At the r²SCAN level, La substituting for Sc (14-fold site) in Sc3VRu4 (P4/mmm) (1 in 12) shows a density of states within about 0.4 eV of the Fermi level of 0.511 states/eV per atom.
At the MS-B86bl level, LiRaAgAs2 (I-4m2) (remark: doubtful: the average over energy may be far from the value at the Fermi level itself, and can even change the other way) shows a density of states within about 0.4 eV of the Fermi level of 0.213 states/eV per atom.
At the HSE level, FePd3Ni4 (I4/mmm) shows a density of states within about 0.4 eV of the Fermi level of 0.332 states/eV per atom, a spin polarisation near the Fermi level of -37.15 % and a largest spin moment on one atom of 3.529 μB.
According to GGA-PBEsol, a neutral substitutional Cm impurity at the Pt site in CmPt2 (Fd-3m) (periodic cell with 24 atoms) has a density of states within about 0.4 eV of the Fermi level of 0.693 states/eV per atom, a spin polarisation near the Fermi level of -20.04 %, a net spin moment of the cell of 62.18 μB and a largest spin moment on one atom of 6.643 μB.
According to GGA-PBEsol, neutral antisite Zr on the Ge sublattice in ZrTiGeSi3 (C2221) (periodic cell with 36 atoms) has a density of states within about 0.4 eV of the Fermi level of 0.413 states/eV per atom.
According to optB88-vdW, Al5S8 (F-43m) has a density of states within about 0.4 eV of the Fermi level of 0.409 states/eV per atom.
At the r2SCAN+rVV10 level, the neutral Zr vacancy (site 2 of 2) in Zr2TiRuN4 (P21/m) (periodic cell with 32 atoms) shows a density of states within about 0.4 eV of the Fermi level of 0.246 states/eV per atom.
At the WC level, a substitutional Ag impurity at the Rh site (site 1 of 3) in La2Rh4Ge3Si (P-4m2) (1 of 16 replaced) shows a density of states within about 0.4 eV of the Fermi level of 0.649 states/eV per atom.
According to HSE, a neutral Co interstitial in CoAl5 (I4/mcm) (24-atom cell) has a density of states within about 0.4 eV of the Fermi level of 0.251 states/eV per atom.
According to HISS, MgZr3Ti2 (P4/mmm) has a density of states within about 0.4 eV of the Fermi level of 0.716 states/eV per atom.
At the HSE level, MoAl5 (R-3c) shows a density of states within about 0.4 eV of the Fermi level of 0.223 states/eV per atom.
At the HSE level, SrGa6 (P4/mmm) shows a density of states within about 0.4 eV of the Fermi level of 0.260 states/eV per atom.
At the HSE level, RuCo2PtAl4 (P4/mmm) shows a density of states within about 0.4 eV of the Fermi level of 0.222 states/eV per atom.
According to HISS, a neutral Y vacancy (next to 2 Al and 4 Cl) in Y4AlCl5 (P-1) (30-atom cell) has a density of states within about 0.4 eV of the Fermi level of 0.256 states/eV per atom.
At the GGA-PBEsol level, a substitutional Rb impurity at the Ra site in RaAs3 (C2/m) (1 of 8 replaced) shows a density of states within about 0.4 eV of the Fermi level of 0.138 states/eV per atom.
At the GGA-PBEsol level, a substitutional Hg impurity at the Au site in Pd3Au2In2 (R-3m) (1 of 8 replaced) shows a density of states within about 0.4 eV of the Fermi level of 0.343 states/eV per atom.